Q: What does DFT (r2SCAN) give for the 197Au Mössbauer spectrum of SmAuAs2 (space group Pnma)?
A: The ΔE_Q(Au) is 1.27 mm/s, the V_zz(Au) is 12.0 ×10²¹ V/m² and the electric field gradient asymmetry η at the gold nucleus is 0.08.